According to r2SCAN meta-GGA, CuGa2O4 (space group I41/amd) has a nearest neighbours (Cu–O) of 1.97 Å and a nearest neighbours (Ga–O) of 1.98 Å.
According to r2SCAN meta-GGA, Sc3PtGa5 (space group P-62m) has a nearest neighbours (Ga–Ga) of 2.55 Å, a nearest neighbours (Pt–Ga) of 2.62 Å and a nearest neighbours (Sc–Pt) of 2.79 Å.
At the r2SCAN meta-GGA level, SrGaGe (space group Imm2) shows a nearest neighbours (Ga–Ge) of 2.48 Å and a nearest neighbours (Sr–Ga) of 3.27 Å.
At the r2SCAN+rVV10 level, TlMgAuSe2 (space group P2/c) shows a nearest neighbours (Au–Se) of 2.43 Å, a nearest neighbours (Mg–Se) of 2.62 Å and a nearest neighbours (Tl–Se) of 3.32 Å.
According to r2SCAN meta-GGA, Li4Sc3PuS8 (space group R-3m) has a nearest neighbours (Li–S) of 2.60 Å, a nearest neighbours (Sc–S) of 2.60 Å and a nearest neighbours (Pu–S) of 2.73 Å.
According to r2SCAN meta-GGA, TlPb4Sb3O13 (space group R3m) has a nearest neighbours (Sb–O) of 1.95 Å, a nearest neighbours (Tl–O) of 2.24 Å and a nearest neighbours (Pb–O) of 2.27 Å.
At the r2SCAN meta-GGA level, NaTl2RuF6 (space group Fm-3m) shows a nearest neighbours (Ru–F) of 2.01 Å, a nearest neighbours (Na–F) of 2.25 Å and a nearest neighbours (Tl–F) of 3.01 Å.
At the r2SCAN meta-GGA level, Sr2Au3Sn4Ge (space group P-4m2) shows a nearest neighbours (Au–Sn) of 2.67 Å, a nearest neighbours (Sn–Ge) of 2.78 Å and a nearest neighbours (Sr–Sn) of 3.59 Å.
At the r2SCAN meta-GGA level, ScNb2Ru3 (space group P4/mmm) shows a nearest neighbours (Nb–Ru) of 2.70 Å and a nearest neighbours (Sc–Ru) of 2.79 Å.
According to r2SCAN meta-GGA, Ca3Rh(CN)3 (space group P63/m) has a nearest neighbours (C–N) of 1.23 Å, a nearest neighbours (Rh–C) of 1.89 Å and a nearest neighbours (Ca–N) of 2.37 Å.
According to r2SCAN meta-GGA, LaZrCu10 (space group Pmmm) has a nearest neighbours (Cu–Cu) of 2.42 Å, a nearest neighbours (Zr–Cu) of 2.76 Å and a nearest neighbours (La–Cu) of 2.94 Å.
According to r2SCAN+rVV10, Ba3Te2Se (space group P-3m1) has a nearest neighbours (Ba–Se) of 3.35 Å and a nearest neighbours (Ba–Te) of 3.48 Å.
At the r2SCAN meta-GGA level, ordered Na0.5Li0.5YF4 (space group Cmcm) shows a nearest neighbours (Li–F) of 1.90 Å, a nearest neighbours (Y–F) of 2.19 Å and a nearest neighbours (Na–F) of 2.22 Å.
At the r2SCAN+rVV10 level, BaH2S8 (space group P-1) shows a nearest neighbours (H–S) of 1.36 Å, a nearest neighbours (S–S) of 2.06 Å and a nearest neighbours (Ba–S) of 3.16 Å.
At the r2SCAN meta-GGA level, Fe2ZnC (space group R-3m) shows a nearest neighbours (Fe–C) of 1.91 Å and a nearest neighbours (Fe–Zn) of 2.64 Å.
At the r2SCAN+rVV10 level, Li2PuCl8 (space group C2/m) shows a nearest neighbours (Cl–Cl) of 2.02 Å, a nearest neighbours (Li–Cl) of 2.33 Å and a nearest neighbours (Pu–Cl) of 2.59 Å.